Computed values

rev-vdW-DF2 predicts that Hg substituting for Ag in silver(I) arsenate (P-43n) (x_Hg = 8.33%) has a density of states within about 0.4 eV of the Fermi level of 0.069 states/eV per atom.
HSE06 hybrid DFT predicts that the (10-10) surface of Ga4Sc3Ge2 (P-62m) (5.9 Å slab) has a work function of 3.49 eV.
GGA-PBEsol predicts that P substituting for Se in Fe3MnSe4 (P-42m) (sublattice concentration 1/16) has a density of states within about 0.4 eV of the Fermi level of 1.001 states/eV per atom, a spin polarisation near the Fermi level of -29.43 %, a net spin moment of the cell of 3.45 μB and a largest spin moment on one atom of 2.157 μB.
r²SCAN+SOC predicts that a neutral missing P atom (next to 4 La and 2 Y) in YLaP2 (P4/mmm) (cell size N_atoms = 32) has a density of states within about 0.4 eV of the Fermi level of 0.243 states/eV per atom.
r2SCAN meta-GGA gives the (100) surface of Bi2Sc2Sr2S (I4/mmm) (7.3 Å slab) a density of states within about 0.2 eV of the Fermi level of 0.707 states/eV per atom.
r2SCAN meta-GGA predicts that a neutral Al antisite on the Ni site in Al3Cu2NiHf2Sc (Amm2) (cell size N_atoms = 36) has a density of states within about 0.4 eV of the Fermi level of 0.500 states/eV per atom.
PBEsol+DMFT gives a neutral missing Ta atom in CrTa2S6 (C2/m) (cell size N_atoms = 36) a largest lasting moment of a d shell in the paramagnet of 2.937 μB and a largest instantaneous moment of a d shell of 3.203 μB.
PET-OMat-S (machine-learned potential) gives the (100) surface of BeAg2SnS4 (I-42m) (5.2 Å film) a surface energy of 0.55 J/m².